DFT results

LaI₃ (P6̄2m, #189) by r2SCAN meta-GGA -> calculated min. direct gap 2.61 eV
TaFeBi (F-43m), no spin by r2SCAN+rVV10 -> bulk modulus B 173 GPa
Nb₄IrB₄ (C2/m, #12) by DFT (PBE) -> crystal density 9.44 g/cm3, E_hull (compound itself excluded from the hull) 29 meV atom⁻¹, crystal binding energy relative to isolated atoms 7.44 eV per atom, N(E_F) 0.35 per eV per atom
perovskite ScCrO₃ by r2SCAN meta-GGA -> crystal density 4.85 g/cm3, crystal binding energy relative to isolated atoms 6.34 eV per atom
Mg₂VNi₃Sb₃ (P3m1, #156) by DFT (PBE) -> mean atomic volume 18.1 Å³/atom
Rh₂B₃ (C2/m, #12), ISPIN = 1 by r2SCAN meta-GGA -> shear modulus 82 GPa, elastic modulus 217 GPa
AgMo₂F₁₄ (P1̄, #2) by r2SCAN+U (remark: the magnetic order is undecided) -> net magnetization 0.06 μ_B/atom
Zr2MnCo4Sn (I41/amd) by DFT (PBE) -> heat of formation -0.28 eV per atom
CsLuBiF₇ (Imma, #74) by HSE06 hybrid DFT -> calculated min. direct gap 6.48 eV
Sr₂VTcO₆ (Cmmm, #65) by r2SCAN+U -> heat of formation -2.73 eV per atom
KCaF3 (Pm-3m) by PBE0 -> calculated band-gap energy 9.06 eV [experiment: KCaF3 (Pnma): band gap = 10.86 eV]
CaFe2O4-type LiFeTiO₄ by r2SCAN+U -> net magnetization 0.00 μ_B/atom [experiment: LiFeTiO4 (spinel, Fd-3m): saturation moment per atom = 0.011 μB (not the sample quenched from 1000 C)]
ZnV2O6 (I4/mmm) by r2SCAN meta-GGA -> heat of formation -2.30 eV per atom
Mn₄Fe₂BeSi₂ (Amm2, #38) by DFT (PBE) -> net magnetization 0.97 μ_B/atom
Zr2SBr2 (R-3m) by DFT (PBE) -> mean atomic volume 25.9 Å³/atom
Sr₂ZrNbO₆ (P2₁/c, #14) by DFT (PBEsol) -> net magnetization 0.00 μ_B/atom
Au₂ReBr₆ (I4/m, #87) by r2SCAN+rVV10 -> net magnetization 0.00 μ_B/atom
AlSbO₃ (P3̄1c, #163) by r2SCAN+rVV10 -> heat of formation -2.41 eV per atom
CrTiO₃ (R3c, #161) by r2SCAN+rVV10 -> net magnetization 0.40 μ_B/atom
KTaV₂O₈ (P3̄m1, #164), ISPIN = 1 by r2SCAN meta-GGA -> calculated min. direct gap 2.97 eV
TiFe2Co4Si (R-3m) by r2SCAN meta-GGA -> crystal density 7.59 g/cm3, E_hull (compound itself excluded from the hull) 100 meV atom⁻¹, crystal binding energy relative to isolated atoms 5.05 eV per atom, N(E_F) 0.29 per eV per atom
La₄Y₇Mg₇Zn₂ (P4mm, #99), ISPIN = 1 by r2SCAN meta-GGA -> crystal density 4.33 g/cm3, crystal binding energy relative to isolated atoms 3.12 eV per atom, N(E_F) 1.14 per eV per atom
HfGeTe₃ (R3̄, #148) by r2SCAN+rVV10 -> net magnetization 0.00 μ_B/atom
Li4CrS2Br3 (P-3m1) by r2SCAN meta-GGA -> crystal density 3.52 g/cm3, E_hull (compound itself excluded from the hull) 39 meV atom⁻¹, crystal binding energy relative to isolated atoms 3.50 eV per atom